RuIr6Ni [#123] by GGA-PBEsol -> atomic volume 14 Å3/atom
MgPb2SnS4 [C2/m] by GGA-PBEsol -> shear modulus (VRH average) 31.36 GPa, Hill-averaged Young's modulus 80.35 GPa, polycrystalline Poisson's ratio ν (Hill average) 0.281, polycrystalline longitudinal sound velocity 4.098 km s⁻¹, transverse elastic wave velocity in the polycrystal 2.262 km s⁻¹